Calculated properties

Li segregated at the Σ5 (310)[001] symmetric tilt grain boundary in fcc Cu, Γ = 1/0.81 atoms/nm² by r²SCAN (remark: this method missed its lab check) => E_seg at the most favorable segregation site, relative to a substitutional site in bulk Cu (negative if bound) -0.47 eV
Mo at the Cu(111)/TaN(0001) coincidence interface with Ta-terminated WC-type TaN, one impurity atom per 0.66 nm², near-coincidence match of 4:3 surface cells, in-plane rotation 30°, misfit accommodated by straining TaN -0.6% and -0.6% by GGA-PBEsol (remark: not checked against measurements; an idealized interface, with no sites tried inside the TaN) => E_seg at the most favorable segregation site, relative to a substitutional site in bulk Cu (negative if bound) -1.03 eV